DFT results

Crystal  Case  Functional  Remark  Quadrupole coupling C_Q of ⁶⁷Zn [MHz]
a-InGaZnO4 at a low density of 5.53 g/cm³  Zn atom (bonded to 4 O at 1.91 to 2.09 Å), non-defective cell, melt-quench realization 8  r2SCAN with semicore states  such values missed their lab check; a learned potential made the glass  20.4